crystal & space group & method & remark & ΔE$_f$ [eV atom⁻¹] & measured \\
\hline
orthorhombic HfNbTi$_2$Si$_4$ & Pmmm, No. 47 & DFT (PBEsol) & - & -0.53 & - \\
monoclinic MoCrO$_6$ & Pm, No. 6 & PBE+D3(BJ) & - & -1.76 & - \\
trigonal GeV$_7$C$_7$Sn & P3m1, No. 156 & DFT (PBEsol) & - & 0.23 & - \\
rhombohedral BaAl$_2$HfO$_6$ & R32, No. 155 & DFT (PBEsol) & - & -2.98 & - \\
orthorhombic TiZrSi$_4$ & Amm2, No. 38 & DFT (PBE) & doubtful: it includes the strain energy of another functional's geometry & -0.59 & - \\
LaMn$_3$O$_7$Sr & #4 & PBE+U & - & -2.56 & - \\
orthorhombic Zn$_2$MnGe$_2$ & Imm2, No. 44 & PET-OMat-S (machine-learned potential) & - & 0.16 & - \\
antifluorite magnesium stannide & Fm$\bar{3}$m, No. 225 & vdW-DF2 & - & -0.15 & formation enthalpy = -0.271 eV/atom \\
orthorhombic Ca$_2$AgPb & Amm2, No. 38 & PET-MAD-S 1.6 (machine-learned potential) & - & -0.49 & - \\
NaLiVNbS6 & R3 & DFT (PBEsol) & doubtful: it includes the strain energy of another functional's geometry & -0.93 & - \\
hexagonal IrCu & P$\bar{6}$m2, No. 187 & r2SCAN meta-GGA & - & 0.13 & - \\
NaBiS2 & Cmmm & DFT (PBE) & - & -0.74 & - \\